Compound & Symmetry & Method & Intrinsic resistivity at 300 K [μΩ·cm] \\
\hline
Zr3OsGa5 & #189 & PBEsol & 48.5 \\
Zr2B2C & #166 & PBEsol & 7.0 \\
Ba2Pt & #164 & r2SCAN & 21.4 \\
LiMgBe4 & F-43m & r2SCAN & 6.9 \\
LiPd2H & #139 & PBEsol & 4.3 \\
CaPd3Tl2 & #183 & r2SCAN & 8.9 \\
ScHfC2 & #166 & PBEsol & 7.8 \\
NaLa2Cu2Br2 & #187 & PBEsol & 152.3 \\
Hf2ReIr & P4/mmm & PBEsol & 10.7 \\
YCoAl5 & #123 & PBEsol & 9.8 \\
ZrCuSi & #129 & PBEsol & 12.0 \\
ScCuSn & #186 & PBEsol & 19.0 \\